When a gain peak (mostly the umbrella of CH3 bonded to Si) in the infrared difference spectrum (after less before, reacting groups only, field normal to the surface, 20 cm-1 line width) of the step Si-H* + SiMe3(NMe2) → Si-SiMe3* + HNMe2 on Si(100)-(2×1)-H phase with all dimers doubly occupied as H–Si–Si–H (1.2 nm² surface cell) is calculated with r2SCAN+rVV10 (remark: the product may have lower forms), the harmonic wavenumber is 1256 cm-1.
We ran HSE06 on r2SCAN geometries on an In atom (bonded to 6 O; 3.70 Å from the defect) at an O vacancy (charge +2; the missing O was bonded to 3 In and 1 Ga; nearest metals In at 2.2 Å, In at 2.3 Å, Ga at 2.3 Å, In at 2.7 Å and In at 3.4 Å) in amorphous InGaZnO4 (cooled at 270 K/ps) (remark: such values missed their lab check, which had only other elements; a learned potential made the glass; the structure isn't a minimum in HSE06; the sign means little, as η is near 1) and found that its quadrupole coupling C_Q of ¹¹⁵In is -295 MHz.